Au₄P₂S₆ (space group C2) / optB86b-vdW / net moment 0.00 μB per atom
Nd₂O₇Zr₂ (space group Fd3̄m) / r2SCAN (remark: 4f moments left out) / net moment 0.00 μB per atom
Li₂N₂Ta (space group P3̄m1) / r2SCAN / net moment 0.00 μB per atom
Ti4Ta5Ru9 (space group P-3m1) / PBE / net moment 0.00 μB per atom
Na₂O₉V₄ (space group P4/n) / r2SCAN+U+rVV10 / net moment 0.00 μB per atom
SeSn (space group Pm3̄m) / HSEsol / net moment 0.00 μB per atom
AlNaO₂ (space group I4̄2d) / r2SCAN / net moment 0.00 μB per atom
LiMg2Cd2P3 (space group P21/m) / PBEsol / net moment 0.00 μB per atom
CrFe₃O₆ (space group R3) / PBE+U / net moment 0.00 μB per atom
Cl₂I₂Th (space group I2₁2₁2₁) / PBE / net moment 0.00 μB per atom
TlSe-type GaInTe₂ (space group I4/mcm) / rev-vdW-DF2 / net moment 0.00 μB per atom
Rb2MgVF6 (space group Fm-3m) / r2SCAN+U (remark: the magnetic order is undecided) / net moment 0.30 μB per atom
O₈RbScW₂ (space group P3̄m1) / r2SCAN / net moment 0.00 μB per atom
CsPb₃Pd₃Tl₂ (space group P3m1) / r2SCAN / net moment 0.00 μB per atom
Mn₂Ni₂Zn (space group I4mm) / r2SCAN / net moment 1.86 μB per atom
CdS (space group Cmcm) / PBE / net moment 0.00 μB per atom